Calculated properties

* Ag5 Ga1 Mg1 Zn2 (Cmc21, no. 36): r2SCAN maximum ρλ over the transport axes 15.1 ×10⁻¹⁶ Ω m²
* Ir1 Rb1 Te2 (R-3m, no. 166): HSE06 calculated bandgap 1.58 eV
* Fr1 Li1 O4 W1 (I-4, no. 82): r²SCAN+U electron eff. mass (ab plane) 0.51 m_0, electron effective mass along the c axis 0.53 m_0
* Ba2 Ho1 Pa1 Sb4 (P2/m, no. 10): r²SCAN+rVV10 (remark: 4f levels left out) formation energy relative to the convex hull 8 meV/atom, ρ 6.79 g/cm3, formation enthalpy with spin-orbit coupling -1.138 eV per atom
* B1 S6 Y3 (Cmc21, no. 36): r2SCAN density-of-states mass of conduction electrons 1.7 m_0, effective density of states in the conduction band at 300 K 5.5e+19 cm^-3, energy distance from the lowest conduction band to the next 0.52 eV, hole effective mass 1.7 m_0, mh* (DOS) 3.8 m_0, effective density of states for holes at T = 300 K 1.9e+20 cm^-3
* Co1 Ir3 V4 (I4/mmm, no. 139): r2SCAN abs(CQ) for Co 14.9 MHz, highest nuclear quadrupole resonance frequency of cobalt 3.13 MHz
* Cl2 Cs5 P1 S4 (Amm2, no. 38): HSE06 calculated bandgap 3.83 eV
* Au8 Ga3 La3 (C2/m, no. 12): r2SCAN average partial charge on lanthanum by Bader partitioning 1.69 e, average partial charge on gold by Bader partitioning -0.79 e, average partial charge on gallium by Bader partitioning 0.42 e
* Fe3 Nb1 Ni2 O24 P6 (R3, no. 146): r²SCAN+U electron eff. mass (ab plane) 33 m_0, electron effective mass along the c axis 16 m_0
* Nb3 Ti1 (P4/mmm, no. 123): r2SCAN partial DOS of Ti 3d states at EF per eV and Ti atom 1.38, partial DOS of Nb 4d states at EF per eV and Nb atom 1.02
* Ag3 Ni3 O8 Te1 (C2/m, no. 12): r²SCAN+U heat of formation -0.91 eV per atom
* Na3 Pt1 Sb2 (Immm, no. 71): r²SCAN+rVV10 interband ε2 at 3 eV 9.0, interband ε2 at 5 eV 7.9
* Br2 Os1 Th2 (R-3m, no. 166): r²SCAN+rVV10 cell volume per atom 30.0 Å³ per atom
* Ir2 La3 Ni1 Sn3 (P-62m, no. 189): r2SCAN shear modulus 46.0 GPa, Young's modulus of elasticity 120 GPa, Poisson's ratio 0.30, ρ 9.88 g/cm3, bulk modulus under hydrostatic loading 102 GPa, universal elastic anisotropy index 0.04
* Ir1 Mn3 Ti4 (Pmmm, no. 47), Ir-193 Mossbauer data: r2SCAN Ir Mössbauer shift δ (w.r.t. Ir metal) 1.81 mm/s
* Ba2GdMoO6 (C2/m): r²SCAN+U average Bader volume per Ba atom 22.9 Å^3, average Bader volume per Gd atom 13.8 Å^3, average Bader volume per Mo atom 9.2 Å^3, average Bader volume per O atom 13.8 Å^3